SrCaZn2Si2 (space group P-3m1), (11-20) surface, 4.2 Å film
functional: HSE06
E_vac − E_CBM: 2.7 eV

tetragonal AcZnPO (100) surface (space group P4/nmm, tetragonal), thickness t = 10.2 Å
functional: PBEsol
E_vac − E_CBM: 2.9 eV

cubic Na2LiRhH6 (110) surface (space group Fm-3m, cubic), thickness t = 7.6 Å
functional: HSEsol
E_vac − E_CBM: 2.4 eV

orthorhombic In2Ga3AsSb4 (100) surface (space group Imm2, orthorhombic), thickness t = 6.6 Å
functional: HSE03
E_vac − E_CBM: 4.4 eV

tetragonal AgBiOSe (101) surface (space group P4/nmm, tetragonal), thickness t = 7.3 Å
functional: r2SCAN+D3(BJ)-ATM
E_vac − E_CBM: 4.4 eV

InAl3N2P2 (space group P3m1), (11-20) surface, 8.8 Å film
functional: HSE06
E_vac − E_CBM: 3.9 eV

orthorhombic Ag2GeS2Te (010) surface (space group Imm2, orthorhombic), thickness t = 17.8 Å
functional: PBEsol+D3(BJ)
E_vac − E_CBM: 4.9 eV

tetragonal MgZn2Te3 (100) surface (space group I-4m2, tetragonal), thickness t = 6.5 Å
functional: r2SCAN+D4
E_vac − E_CBM: 3.5 eV

trigonal Ga2Al2P3As (11-20) surface (space group P3m1, trigonal), thickness t = 5.8 Å
functional: HISS+SOC
E_vac − E_CBM: 4.3 eV

HfSiC2 (space group Pmc21), (010) surface, 18.6 Å film
functional: PBEsol
E_vac − E_CBM: 3.5 eV

trigonal In3GaAs4 (11-20) surface (space group P3m1, trigonal), thickness t = 6.3 Å
functional: PBEsol
E_vac − E_CBM: 4.3 eV

β-RbSiH3 (010) surface, thickness t = 13.4 Å
functional: r2SCAN+D3(BJ)
E_vac − E_CBM: 1.5 eV

Li2PbO3, (010) film, about 14 Å thick, with Cr for the outermost Pb
functional: HSE06
remark: doubtful: this k-mesh is coarse for a metal
E_vac − E_CBM: 4.7 eV

orthorhombic Sr2Zn3O5 (010) surface (space group Immm, orthorhombic), thickness t = 6.3 Å
functional: LDA
E_vac − E_CBM: 2.9 eV

MgV2O2F8, Vac_V[0] in a sheet, simulation box of 26 atoms
functional: SOGGA
E_vac − E_CBM: 8.9 eV

tetragonal KLiS (100) surface (space group P4/nmm, tetragonal), thickness t = 12.8 Å
functional: r²SCAN
E_vac − E_CBM: 1.2 eV

rhombohedral MgY2GeO6 (11-20) surface (space group R-3, rhombohedral), thickness t = 8.1 Å
functional: HSE06
E_vac − E_CBM: 2.3 eV

monoclinic K2S2O5 (010) surface (space group P2_1/m, monoclinic), thickness t = 9.2 Å
functional: vdW-DF2
E_vac − E_CBM: 3.1 eV

monoclinic CaZnAs (110) surface (space group C2/m, monoclinic), thickness t = 11.6 Å
functional: HISS
E_vac − E_CBM: 2.8 eV

tetragonal Cd4ZnSeTe4 (100) surface (space group I-4m2, tetragonal), thickness t = 4.5 Å
functional: r²SCAN
E_vac − E_CBM: 3.4 eV

monoclinic La2YCu3O6 (110) surface (space group C2/m, monoclinic), thickness t = 7.2 Å
functional: r²SCAN
E_vac − E_CBM: 1.4 eV

monoclinic HgSbTeI (010) surface (space group Cm, monoclinic), thickness t = 6.4 Å
functional: revTPSS
E_vac − E_CBM: 4.0 eV

Ga3PAs2, (010)-oriented slab, ~10 Å slab cut parallel to the {10-10} planes of the hexagonal parent structure
functional: PBEsol
E_vac − E_CBM: 3.9 eV

orthorhombic Mg2TaN3 (100) surface (space group Cmc2_1, orthorhombic), thickness t = 10.1 Å
functional: r²SCAN
E_vac − E_CBM: 1.7 eV